Computed values

According to r2SCAN meta-GGA, LiMn2N3 [Cmc21] has a shear modulus of 40 GPa and a Young's modulus of 107 GPa.
According to r2SCAN+rVV10, the (01-12) surface of Sc8C3N [R-3m] has a surface energy of 1.39 J/m2.
At the G0W0 with spin-orbit coupling level, Ge₂Sb₂Se₅ [P3̄m1, #164] shows a computed band gap of 0.43 eV.
At the r2SCAN meta-GGA level, MnSc₃O₆ [R3̄, #148] shows a computed band gap of 0.55 eV.
According to r2SCAN+rVV10, Hg₃TeS₂ [Imm2, #44] has a bulk modulus of 53 GPa.
According to r2SCAN, harmonic, double perovskite strontium yttrium tantalate has a lowest optical phonon at Γ (negative if imaginary) by r2SCAN of 87 cm⁻¹, a highest phonon at Γ without the LO shift by r2SCAN of 800 cm⁻¹, a lowest phonon among the waves that double the cell (negative if imaginary) by r2SCAN of 62 cm⁻¹, a most imaginary phonon (negative, or 0 if there is none) by r2SCAN of 0 cm⁻¹, a top of the phonon spectrum by r2SCAN of 800 cm⁻¹ and a mean phonon frequency by r2SCAN of 300 cm⁻¹.
According to r2SCAN meta-GGA, Ba₂CaTeO₆ [Fm3̄m, #225] has a formation energy of -2.65 eV/atom.
According to r2SCAN meta-GGA, Gd2RuGa4Sn2 [I4/mmm] has a bulk modulus of 79 GPa.
At the the study of a molecule's splitting in DFT (r2SCAN, on a path from the gas that only a learned potential relaxed) level, the (24-1) surface of Sc4N [C2/c] (remark: on (24−1)) shows a barrier to splitting gaseous H2 in r2SCAN of 0 eV.
According to HSE06+D3, SrZnOTe [P6₃mc, #186] has a computed band gap of 3.06 eV.
According to r2SCAN meta-GGA, MgZn2P2 [P-3m1] has a volume of 17.3 Å³/atom.
According to an estimate of Ce³⁺'s light (r2SCAN+U ΔSCF and a learned potential's force constants), Sr₂P₂Se₆ [P2₁/c, #14] has an estimated Stokes shift of Ce³⁺ of 0.34 eV and an estimated width of each of Ce³⁺'s two emission bands at 300 K of 222 meV.
At the r2SCAN+rVV10 level, K₈Pb₃MgCl₁₆ [C2/m, #12] shows a formation energy of -2.02 eV/atom.
According to r2SCAN+U, LiNiNbO₄ [P4₃22, #95] has a density of 4.87 g/cm³ and an energy above competing phases of 45 meV/atom.
According to r2SCAN meta-GGA, SrEu4O5 [I4/m] has a largest atomic moment of 6.65 μB, a magnetisation of 2.00 T, a size of the spin polarisation at Fermi level of 87 % and a lead of parallel spins over the best other order of 30 meV per magnetic atom.
At the r2SCAN meta-GGA level, a (111̄) slab of Mg₁₆Cd₇SnTe₈Se₁₆ [Pm, #6] shows a surface energy of 0.35 J/m2.
According to r2SCAN+rVV10, MgZnTe₂ [P4̄m2, #115] has a density of 4.66 g/cm³, an energy above competing phases of 21 meV/atom and a cohesive energy of 2.89 eV/atom.
According to HSE06 hybrid DFT, La₃CuGeSe₇ [P6₃, #173] has a computed least direct gap of 2.24 eV and a computed band gap with spin-orbit coupling of 2.06 eV. When it is measured, the band gap is 2.0 eV (hexagonal, approximate value).
At the r2SCAN meta-GGA level, PbYCuS₃ [Pnma, #62] (face: (0 1 3)) shows a share of the equilibrium shape on {013} of 24 %.
At the r2SCAN meta-GGA level, a (112) slab of W₅Ge₃ [I4/mcm, #140] shows a surface energy of 1.59 J/m2.
At the r2SCAN meta-GGA level, the (131) surface of Sc6SiSe5 [C2/m] shows a work function of 3.10 eV.
According to r2SCAN+U, CrTi₂O₆ [P1̄, #2] (remark: the magnetic order is undecided) has a largest atomic moment of 1.78 μB, a magnetisation of 0.24 T and a lead of parallel spins over the best other order of 1 meV per magnetic atom.
At the r2SCAN meta-GGA level, HoFe₃Ge₂ [Pnma, #62] (remark: 4f moments left out) shows a largest atomic moment of 2.78 μB, a magnetisation of 0.96 T, a size of the spin polarisation at Fermi level of 3 % and a lead of parallel spins over the best other order of 8 meV per magnetic atom.
According to r2SCAN meta-GGA, a (111) slab of La₃Ru₈B₆ [Fmmm, #69] has a work function of 3.27 eV.